DFT results

With rev-vdW-DF2, we obtain for the reaction CH* → C* + H* on Ni-terminated δ-Ni2Si(100) (axes b < a < c) precovered with 13.4 Si per nm² (1.05 nm² cell) (remark: this method missed its lab check on clean surfaces' barriers) an energy barrier for the surface reaction from the adsorbed initial state of 1.90 eV and a difference in gas-referenced transition-state energy between the covered and clean surfaces (covered − clean) of -0.07 eV. With HSE06, we obtain for the V_P-Hᵢ associate in 3C-gallium phosphide (charge +1, spin 1/2, about Cs symmetry, nucleus: H with 1 Ga at 1.60 Å, part of the defect, 2.79 Å from the atom with the most spin) (remark: this charge is never the stable one) a ¹H isotropic hyperfine coupling constant of 37.1 MHz, a ¹H anisotropic hyperfine constant b (A∥ = a + 2b) of 5.91 MHz, a Voronoi spin population of the atom of 0.113 electrons, a Ns↑ − Ns↓ in the atom's PAW sphere of 0.010 electrons and a p contribution to the site's PAW-sphere spin magnetisation of 0.002 electrons.